| compound | case | method | remark | infrared intensity per cell, sum of the two in-plane polarizations [km/mol] |
|---|---|---|---|---|
| clean Si(001)-2×1 | band of the Si-B stretch of BH2 bonded to Si and Sn (one mode per cell) at the reacting site after the step BH3(g) → BH2* + H* (at the two atoms of one dimer (bare Si and bare Sn)), 2.4 nm² cell | GGA-PBEsol | not checked against measurements; the product may have lower forms; rough, from few k-points | 32 |